Computed values

[transition-state theory on r2SCAN+rVV10] Fe/Ir(111) (single adatom, B step, triangular microfacet) (remark: this method missed its lab check on barriers; the prefactor is assumed, and may be tenfold off): single-path rate of adatom descent at the step via atomic exchange at 25 °C = 0.24 s⁻¹, single-path rate of adatom descent at the step via atomic exchange at 100 °C = 100 s⁻¹, single-path rate of adatom descent at the step via atomic exchange at 250 °C = 100000 s⁻¹, single-path rate of adatom descent at the step via atomic exchange at 400 °C = 4.7e+06 s⁻¹
[transition-state theory on PBEsol] Pt/Ru(0001) (single adatom, B step, triangular microfacet) (remark: the same calculation in r2SCAN+rVV10 missed its lab check on barriers; the prefactor is assumed, and may be tenfold off): single-path rate of adatom descent at the step via atomic exchange at 25 °C = 0.00092 s⁻¹, single-path rate of adatom descent at the step via atomic exchange at 100 °C = 1.1 s⁻¹, single-path rate of adatom descent at the step via atomic exchange at 250 °C = 3600 s⁻¹, single-path rate of adatom descent at the step via atomic exchange at 400 °C = 320000 s⁻¹